amorphous MoO3 with 4.1 OH per nm² (a model of molybdenum's native oxide) versus amorphous SiO2 with 4.1 OH per nm², initial uptake of dicarbonyl(methylcyclopentadienyl)(nitrosyl)molybdenum with no inhibitor, precursor at 10 Pa by transition-state theory on rev-vdW-DF2//r2SCAN+rVV10 (no better than guessing on published processes) (remark: this method missed its lab check on sticking probabilities; first steps on ideal surfaces, not a film's selectivity; one patch of a glass that a learned potential made; the slab has a lower form; this approach missed its lab check on selectivity; uptake on oxidised Mo is rough) -> log10 of the uptake rate on oxidised Mo over that on SiO2 at 150 °C 9.1, log10 of the uptake rate on oxidised Mo over that on SiO2 at 250 °C 7.9, log10 of the uptake rate on oxidised Mo over that on SiO2 at 350 °C 6.9